Calculations on an I substitutional on S in trigonal Zr₃SSe₄Te (P3m1, no. 156) (1 in 4) with vdW-DF2 yield an electronic DOS in a window of about ±0.4 eV centered on the Fermi energy of 0.274 states/eV per atom. With WC, we obtain for rhombohedral In₆GaN₂As₅ (R3m, no. 160) an electronic DOS in a window of about ±0.4 eV centered on the Fermi energy of 0.113 states/eV per atom. With r2SCAN, we obtain for a neutral O self-interstitial in rhombohedral YScO₂ (R3̄m, no. 166) (28-atom cell, from the pure elements) (remark: doubtful) a formation energy of -6.3 eV. Calculations on a P substitutional on As in orthorhombic Sc₅Co₂As (Fmmm, no. 69) (1 in 4) with HSE06 yield a ΔE_sub of 0.0 eV. Calculations on a neutral P monovacancy in hexagonal SrAl₂P₂ (P6₃/mmc, no. 194) (40-atom cell) with AM05 (remark: doubtful: the moment doesn't fit the electron count, so bands are partly filled on this k-mesh) yield a total magnetic moment per cell of 0.550 Bohr magnetons and a maximum local spin moment of 0.073 Bohr magnetons. With AM05+SOC, we obtain for Sc substituting for Co in Co (Fm-3m) (1 in 27) (remark: doubtful) a total magnetic moment per cell of 39.56 Bohr magnetons. With r2SCAN, we obtain for monoclinic Cs₄PdPtTe₄ (C2/m, no. 12) a mean bond length at the Pd site for 4-fold coordination of 2.675 Å and a mean bond length at the Pt site for 4-fold coordination of 2.667 Å. With r2SCAN+D3(BJ), we obtain for a vanadium substitutional on Te (site 1 of 3) in alpha-arsenic(III) telluride (5.56% V) (remark: doubtful: the moment doesn't fit the electron count, so bands are partly filled on this k-mesh) a total magnetic moment per cell of 3.496 Bohr magnetons and a maximum local spin moment of 2.492 Bohr magnetons. Calculations on a neutral Sb monovacancy in tetragonal Au₇AgGa₂Sb₂ (I4/mmm, no. 139) (24-atom cell) with r2SCAN yield an electronic DOS in a window of about ±0.4 eV centered on the Fermi energy of 0.369 states/eV per atom. With LDA, we obtain for a neutral Ti monovacancy in cubic TiTaNbIr (F4̄3m, no. 216) (32-atom cell, from the pure elements) (remark: doubtful: it includes the strain energy of another functional's geometry) a formation energy of 4.2 eV. Calculations on monoclinic Nb₃Mo₂CrC₅N (Cm, no. 8) with MVS (remark: not the ground state) yield an electronic DOS in a window of about ±0.4 eV centered on the Fermi energy of 0.456 states/eV per atom, a spin polarization ratio near the Fermi energy of 2.66 % and a maximum local spin moment of 2.138 Bohr magnetons. With PBEsol, we obtain for the (11-20) surface of ZrTiB4 (P6/mmm) (4.6 Å film) (remark: doubtful) an electronic DOS in a window of about ±0.2 eV centered on the Fermi energy of 0.419 states/eV per atom. Calculations on the (110) facet of cubic Fr₂ScAgCl₆ (Fm3̄m, no. 225) (7.3 Å film) with r2SCAN yield a surface energy γ of 0.2 J m⁻². Calculations on the (100) surface of CuIn (I4/m) (9.4 Å film) with r2SCAN yield a work function of 4.2 eV. Calculations on a Te substitutional on Se (site 2 of 3) in orthorhombic Zn₆SSe₅ (Pmm2, no. 25) (1 in 10) with PBEsol yield a ΔE_sub of 0.7 eV. With HSE06, we obtain for Y2AlN3 (C2/m) a volume of 13 Å³/atom. Calculations on PdAg8 (I4/mmm) with r2SCAN+SOC (remark: doubtful: it includes the strain energy of another functional's geometry) yield an E_form of 0.0 eV atom⁻¹. With r2SCAN, we obtain for the (010) surface of Hf2Co2Zn (Immm) (10.3 Å film) an average nearest-neighbor distance of 2.392 Å, a slab thickness d between the centres of the outermost atoms of 9.541 Å and a shortest interatomic distance of 2.140 Å. With r2SCAN, we obtain for a neutral Te monovacancy (site 6 of 7) in rhombohedral Cd₇ZnSeTe₇ (R3m, no. 160) (48-atom cell) an average outward displacement of the defect's nearest neighbors of -0.138 Å and a displacement d_max of the most displaced host atom of 1.288 Å. Calculations on a slab cut parallel to the (100) plane of MgBiS₂Br (about 13 Å thick (on the ordered crystal's own axes), with La for the outermost Bi) with HSE06 yield an E_vac − E_CBM of 1.9 eV. With r2SCAN+D3(BJ), we obtain for monoclinic TaWMoSe₆ (Cm, no. 8) an E_form of -0.8 eV atom⁻¹. Calculations on an Au substitutional on Zn (site 2 of 3) in tetragonal Ca₂Pt₃PdZn₄ (P4̄m2, no. 115) (1 in 16) with PBEsol yield an electronic DOS in a window of about ±0.4 eV centered on the Fermi energy of 0.314 states/eV per atom. With r2SCAN, we obtain for the (112̄0) facet of hexagonal Zr₄SiC₂P (P6̄m2, no. 187) (6.7 Å film) an average nearest-neighbor distance of 2.254 Å, a slab thickness d between the centres of the outermost atoms of 5.615 Å and a shortest interatomic distance of 2.139 Å. With r2SCAN+D3(BJ)-ATM, we obtain for rhombohedral ZrTi₆Sn₄ (R3̄m, no. 166) an electronic DOS in a window of about ±0.4 eV centered on the Fermi energy of 0.959 states/eV per atom.